First-principles data

Compound; Space group; Theory; Remark; E_mix (ref. BaGa3Si and BaAl3Si, both I4mm) [meV/atom]
BaAl2GaSi; I4mm, #107; HSE06; doubtful: the cell and its end members may not have kept one structure; -22.91